Task: estimate the BLYP result for PdPtB in P2/m (+1.5% biaxial strain in the (001) plane).
Answer: electronic DOS in a window of about ±0.2 eV centered on the Fermi energy 0.283 states/eV per atom

Task: estimate the LDA+SOC result for Bi2RuNiO6 in P4/mmm.
Answer: electronic DOS in a window of about ±0.2 eV centered on the Fermi energy 0.735 states/eV per atom, maximum site-projected spin moment 0.710 μ_B and highest atom-resolved orbital moment m_L in absolute value 0.121 μ_B